Simulation summary

compound, symmetry, method, result
Be1 F1 P1 Sr1, "P4/nmm, #129", DFT (r2SCAN), incompressibility 74 GPa
Ce1 Cs1 Hg1 Te3, "Cmcm, #63", r²SCAN+rVV10, electric field gradient V_zz at Cs 1.89 ×10²¹ V/m²; EFG asymmetry parameter η at the Cs site 0.38; magnitude of C_Q(Cs) 0.157 MHz; highest Cs NQR frequency 0.033 MHz